Computed values

spinel CuGa2O4 (Fd-3m); PBEsol+DMFT; largest persistent d-electron local moment in the paramagnet: 0.948 μ_B; highest instantaneous on-site magnetic moment of the d electrons: 0.977 μ_B
WMoC (P$\bar{3}$m1, trigonal); PBEsol+DMFT; largest persistent d-electron local moment in the paramagnet: 0.088 μ_B; highest instantaneous on-site magnetic moment of the d electrons: 1.755 μ_B; mass enhancement factor: 1.067
FeNiPd7 (Fmm2); PBEsol+DMFT; largest persistent d-electron local moment in the paramagnet: 3.060 μ_B; highest instantaneous on-site magnetic moment of the d electrons: 3.162 μ_B
WRh (P4/nmm, tetragonal); PBEsol+DMFT; largest persistent d-electron local moment in the paramagnet: 0.070 μ_B; highest instantaneous on-site magnetic moment of the d electrons: 1.277 μ_B; mass enhancement factor: 1.058
orthorhombic RuB$_2$, (100) biaxial strain, ε = -1%; PBEsol+DMFT; largest persistent d-electron local moment in the paramagnet: 0.065 μ_B; highest instantaneous on-site magnetic moment of the d electrons: 1.502 μ_B; mass enhancement factor: 1.071
Ti$_2$WPd$_3$Ge$_3$ (Amm2, orthorhombic); PBEsol+DMFT; largest persistent d-electron local moment in the paramagnet: 0.293 μ_B; highest instantaneous on-site magnetic moment of the d electrons: 1.659 μ_B; mass enhancement factor: 1.171
TiAs (P$\bar{6}$m2, hexagonal); PBEsol+DMFT; largest persistent d-electron local moment in the paramagnet: 0.346 μ_B; highest instantaneous on-site magnetic moment of the d electrons: 1.623 μ_B; mass enhancement factor: 1.340
ScZrCoZn (P4mm, tetragonal); PBEsol+DMFT; largest persistent d-electron local moment in the paramagnet: 0.462 μ_B; highest instantaneous on-site magnetic moment of the d electrons: 1.496 μ_B; mass enhancement factor: 1.361